Computed values

r²SCAN-L gives TaCl₅ (C2/m, no. 12) a formation energy of -1.55 eV per atom. In the lab, it shows a formation enthalpy of -1.484 eV/atom (monoclinic, 298 K). revPBE+D3 predicts that Sn₂K₂S₅ (C2/c, no. 15) has a volume of 25.8 Å³ per atom.